Simulation summary

According to HSE06, non-crystalline (MgO)₀.₅(SiO₂)₀.₄₁₃(Sc₂O₃)₀.₀₈₇ (remark: a learned potential made the glass) has a calculated gap with tail states of 5.51 eV.
At the r2SCAN with HSE06's shift level, non-crystalline Ga₆Ge₂₅Sb₁₄Se₅₅ (remark: a learned potential made the glass) shows a n(1550 nm) of 3.290.
At the r2SCAN+rVV10 level, non-crystalline (SiO₂)₀.₈₁(B₂O₃)₀.₀₉₅(P₂O₅)₀.₀₉₅ (remark: a learned potential made the glass) shows a mass per unit volume of 2.247 g cm⁻³, an E-modulus of 60.4 GPa, an average cation coordination of 3.88, a bond length (mean) of 1.576 Å and a formation energy E_f of -2.78 eV per atom.
At the r2SCAN with HSE06's shift level, non-crystalline Ge₂₁As₂₄Te₅₅ (remark: a learned potential made the glass) shows a n(1550 nm) of 4.220.
According to r2SCAN+rVV10, amorphous La92Hf8 oxide (remark: a learned potential made the glass) has a mass per unit volume of 6.479 g cm⁻³, an E-modulus of 79.6 GPa, an average cation coordination of 6.35, a bond length (mean) of 2.424 Å and a formation energy E_f of -3.67 eV per atom.
At the r2SCAN level, amorphous B51H28N21 at 2.017 g/cm³ (remark: a learned potential made the glass) shows a static dielectric constant ε0 of 6.24.
According to r2SCAN with HSE06's shift, amorphous Hf40Ta35Si25 oxide (remark: a learned potential made the glass) has a calculated Tauc-plot optical bandgap of 4.98 eV and a n(633 nm) of 1.977.
According to r2SCAN+rVV10, non-crystalline Ga₂₉Ge₄₀Te₃₁ (remark: a learned potential made the glass) has a mass per unit volume of 5.386 g cm⁻³, an E-modulus of 55.0 GPa, a mean coordination number of 3.63, a bond length (mean) of 2.580 Å and a formation energy E_f of -0.0503 eV per atom.
According to r2SCAN+rVV10, non-crystalline (ZnO)₀.₅₆₈(In₂O₃)₀.₁₆(GeO₂)₀.₁₉₈(Ga₂O₃)₀.₀₇₄ (remark: a learned potential made the glass) has a mass per unit volume of 5.846 g cm⁻³, an E-modulus of 101 GPa, an average cation coordination of 4.72, a bond length (mean) of 2.007 Å and a formation energy E_f of -1.73 eV per atom.
According to r2SCAN, non-crystalline (ZnO)₀.₇₃(SiO₂)₀.₂₇ (remark: a learned potential made the glass) has a static dielectric constant ε0 of 9.11.
According to r2SCAN+rVV10, non-crystalline C₅₈H₄₂ (at.%, 2.166 g/cc) (remark: a learned potential made the glass) has an E-modulus of 230 GPa, a mean coordination number of 3.53, a bond length (mean) of 1.485 Å, a formation energy E_f of 0.192 eV per atom and a P of 17 GPa.
According to r2SCAN+rVV10, non-crystalline (In₂O₃)₀.₂₁₂(SnO₂)₀.₄₂₄(MgO)₀.₃₆₄ (remark: a learned potential made the glass) has a mass per unit volume of 5.935 g cm⁻³, an E-modulus of 123 GPa, an average cation coordination of 5.58, a bond length (mean) of 2.097 Å and a formation energy E_f of -2.05 eV per atom.
According to r2SCAN+rVV10, non-crystalline (Nb₂O₅)₀.₅₄(La₂O₃)₀.₄₆ (remark: a learned potential made the glass) has a mass per unit volume of 5.396 g cm⁻³, an E-modulus of 72.8 GPa, an average cation coordination of 6.53, a bond length (mean) of 2.253 Å and a formation energy E_f of -3.31 eV per atom.
At the r2SCAN level, non-crystalline (HfO₂)₀.₄₈₆(WO₃)₀.₄₀₉(Al₂O₃)₀.₁₀₅ (remark: a learned potential made the glass) shows a static dielectric constant ε0 of 12.5.
At the r2SCAN level, non-crystalline (Nb₂O₅)₀.₄₆₅(Ga₂O₃)₀.₂₈₉(TiO₂)₀.₂₄₆ (remark: a learned potential made the glass) shows a static dielectric constant ε0 of 18.2.
According to r2SCAN, non-crystalline Y₀.₈₈Al₀.₁₂O₀.₆₂₉N₀.₅₈₁ (remark: a learned potential made the glass) has a static dielectric constant ε0 of 20.1.
According to r2SCAN+rVV10, non-crystalline (HfO₂)₀.₄₆₄(SiO₂)₀.₃₇₁(MgO)₀.₁₃₄(Al₂O₃)₀.₀₃₁ (remark: a learned potential made the glass) has a mass per unit volume of 5.909 g cm⁻³, an E-modulus of 118 GPa, an average cation coordination of 5.15, a bond length (mean) of 1.943 Å and a formation energy E_f of -3.32 eV per atom.
At the r2SCAN level, non-crystalline (Al₂O₃)₀.₄₉₃(HfO₂)₀.₃₇₃(MgO)₀.₁₃₄ (remark: a learned potential made the glass) shows a static dielectric constant ε0 of 11.5.
According to r2SCAN with HSE06's shift, non-crystalline (In₂O₃)₀.₇₈(SnO₂)₀.₁₆₅(Ga₂O₃)₀.₀₅₅ (remark: a learned potential made the glass) has a n(633 nm) of 2.130.
According to HSE06, non-crystalline (Al₂O₃)₀.₂₇₉(SiO₂)₀.₅₂₉(La₂O₃)₀.₁₉₁ (remark: a learned potential made the glass) has a calculated gap with tail states of 5.67 eV.
At the a learned potential level, non-crystalline Ga₁₁.₅As₂₄Se₆₄.₅ shows a density (d) of 4.371 g cm⁻³, a total atomic number density of 34.21 atoms/nm³ and a mean coordination number of 2.532.
At the r2SCAN level, a-Co₆₁Ta₁₈P₂₁ (remark: a learned potential made the glass) shows a mass per unit volume of 10.42 g cm⁻³, a mean coordination number of 11.9, a bond length (mean) of 2.553 Å and a formation energy E_f of -0.233 eV per atom.
According to r2SCAN with HSE06's shift, amorphous Ta31Ge30Si24Nb15 oxide (remark: a learned potential made the glass) has a calculated Tauc-plot optical bandgap of 4.69 eV and a n(633 nm) of 1.814.
According to r2SCAN with HSE06's shift, non-crystalline Ge₅₀Si₁₃Te₃₇ (remark: a learned potential made the glass) has a n(1550 nm) of 4.468.
At the a learned potential level, non-crystalline (SiO₂)₀.₇₂₆(Ta₂O₅)₀.₁₄₆(Al₂O₃)₀.₁₂₇ shows a density (d) of 3.389 g cm⁻³, a total atomic number density of 64.59 atoms/nm³ and a mean coordination of the cations of 4.252.
At the r2SCAN with HSE06's shift level, non-crystalline (Ta₂O₅)₀.₄₄₉(SiO₂)₀.₅₅₁ (remark: a learned potential made the glass) shows a calculated Tauc-plot optical bandgap of 4.90 eV and a n(633 nm) of 1.867.
At the r2SCAN level, a-Ni₄₆Fe₂₉Zr₁₆Mo₉ (remark: a learned potential made the glass) shows a mass per unit volume of 8.327 g cm⁻³, a mean coordination number of 12.3, a bond length (mean) of 2.654 Å and a formation energy E_f of -0.0470 eV per atom.
According to r2SCAN with HSE06's shift, non-crystalline (HfO₂)₀.₈₄₄(Al₂O₃)₀.₁₅₆ (remark: a learned potential made the glass) has a calculated Tauc-plot optical bandgap of 5.56 eV and a n(633 nm) of 2.003.
At the r2SCAN with HSE06's shift level, non-crystalline Ge₈Sb₃₈Te₅₄ (remark: a learned potential made the glass) shows a n(1550 nm) of 5.202.
At the r2SCAN+rVV10 level, non-crystalline (Ta₂O₅)₀.₃₅₇(HfO₂)₀.₃₁₄(TiO₂)₀.₂₅₇(Y₂O₃)₀.₀₇₁ (remark: a learned potential made the glass) shows a mass per unit volume of 7.296 g cm⁻³, an E-modulus of 106 GPa, an average cation coordination of 5.99, a bond length (mean) of 2.036 Å and a formation energy E_f of -3.29 eV per atom.
According to r2SCAN+rVV10, amorphous Zr54Hf38Ba8 oxide (remark: a learned potential made the glass) has a mass per unit volume of 6.915 g cm⁻³, an E-modulus of 129 GPa, an average cation coordination of 6.59, a bond length (mean) of 2.198 Å and a formation energy E_f of -3.66 eV per atom.
According to r2SCAN+rVV10, non-crystalline (Al₂O₃)₀.₇₉(Nb₂O₅)₀.₂₁ (remark: a learned potential made the glass) has a mass per unit volume of 3.751 g cm⁻³, an E-modulus of 143 GPa, an average cation coordination of 4.96, a bond length (mean) of 1.862 Å and a formation energy E_f of -3.13 eV per atom.